We ran r2SCAN+rVV10 on the (001) surface of SrLaCuSe3 in Cmcm (ending in half a plane of SrCuSe over Se) and found that its out-of-plane displacement of outer copper atoms (positive away from the slab centre) is -0.35 Å, its out-of-plane displacement of outer strontium atoms (positive away from the slab centre) is -0.83 Å and its out-of-plane displacement of outer selenium atoms (positive away from the slab centre) is 0.08 Å. When a (001)-oriented surface of Rh2O3(III)-type In₂O₃ (O termination above In and O, from the bulk band edges) is calculated with HSE06 hybrid DFT, the CBM depth below vacuum is 4.41 eV. When In2O3 (Ia-3) is measured, the electron affinity is 4.45 eV.